{"compound": "LiAlSi", "space_group": "F-43m", "method": "r²SCAN+rVV10", "density [g/cm³]": 2.00, "energy above competing phases [meV/atom]": -96, "cohesive energy [eV/atom]": 3.64}
{"compound": "NaCaErF6", "space_group": "P3", "method": "DFT-r2SCAN", "density [g/cm³]": 5.35, "energy above competing phases [meV/atom]": -6}